Computed values

Task: estimate the r2SCAN result for TiTaRu2(110) surface [P4/mmm] (6.5 Å slab).
Answer: average DOS within approximately ±0.2 eV of the Fermi level 0.737 states/eV per atom

Q: What does PBEsol give for MoSi2-type Cr2Al?
A: The average DOS within approximately ±0.2 eV of the Fermi level is 0.860 states/eV per atom and the average Fermi velocity is 2.720 10⁵ m/s.

Task: estimate the r2SCAN+SOC result for the (110) surface of Zr2CN [P4/mmm] (6.9 Å film) (remark: doubtful).
Answer: average DOS within approximately ±0.2 eV of the Fermi level 0.266 states/eV per atom

Q: What does LDA (VWN) give for a two-dimensional crystal of TaSnSe4 [P2/m] (2L)?
A: The average DOS within approximately ±0.2 eV of the Fermi level is 0.405 states/eV per atom.

Task: estimate the rev-vdW-DF2 result for HfNbC2(11-20) surface [R-3m] (8.0 Å slab).
Answer: average DOS within approximately ±0.2 eV of the Fermi level 0.282 states/eV per atom

Q: What does PBEsol give for WMo4C5 [Amm2]?
A: The average DOS within approximately ±0.2 eV of the Fermi level is 0.204 states/eV per atom.

Q: What does r2SCAN give for face-centered cubic Pd(111) surface (11.2 Å slab)?
A: The average DOS within approximately ±0.2 eV of the Fermi level is 2.078 states/eV per atom.

Task: estimate the PBEsol result for the (110) surface of MnFe2Co [P4mm] (5.9 Å film).
Answer: average DOS within approximately ±0.2 eV of the Fermi level 1.349 states/eV per atom, spin polarization near E_F 8.19 % and largest local spin magnetic moment μ_spin 3.072 Bohr magnetons

Q: What does PBEsol give for CoAg2Sn2(11-20) surface [P-6m2] (8.8 Å slab)?
A: The average DOS within approximately ±0.2 eV of the Fermi level is 0.637 states/eV per atom.

Q: What does optB88-vdW give for Ti2SiGe(010) surface [P-6m2] (5.2 Å slab)?
A: The average DOS within approximately ±0.2 eV of the Fermi level is 0.892 states/eV per atom.

Q: What does LDA give for a (111) slab of NiSi2 (approx. thickness 9 Å, Mo instead of the outermost Si)?
A: The average DOS within approximately ±0.2 eV of the Fermi level is 1.105 states/eV per atom, the spin polarization near E_F is 14.36 % and the largest local spin magnetic moment μ_spin is 0.908 Bohr magnetons.

Q: What does PBE give for HfTaC2(10-10) surface [R-3m] (4.6 Å slab)?
A: The average DOS within approximately ±0.2 eV of the Fermi level is 0.585 states/eV per atom.